Computed values

According to harmonic transition-state theory on rev-vdW-DF2, the reaction TiCpN* + H* → TiN* + CpH* on N/Ti-terminated TiN(100) (remark: this method missed its lab check on barriers; only an estimate, as no saddle converged) has a log10 of the forward rate constant in s⁻¹ (200 °C, per site at unit coverages) of -7.2, a log10 of the forward rate constant in s⁻¹ (300 °C, per site at unit coverages) of -3.6, a log10 of the forward rate constant in s⁻¹ (400 °C, per site at unit coverages) of -1.1 and a log10 of the backward rate constant in s⁻¹ (300 °C, per site at unit coverages) of 11.8.